Simulation summary

PBEsol ΔSCF on r2SCAN+rVV10 geometries predicts that an F atom (bonded to Hf of the surface) of reacted SiF4 (split into F3Si (on Hf and O) and F (on Hf)) on fluorinated monoclinic HfO$_2$(001) with 7.6 × 10¹⁴ bridging F atoms/cm² (coverage 0.95 per nm²) (remark: not checked against measurements; one of several forms of this termination; the surface is metastable, as it has a lower form; other products may be lower) has a F 1s XPS chemical shift referenced to the F atom bonded to Si in the free SiF$_4$ molecule of -4.64 eV.